Calculated properties

| formula | space group | functional | bulk modulus B [GPa] |
|---|---|---|---|
| CsZnInF6 | P312 | DFT (PBEsol) | 32 |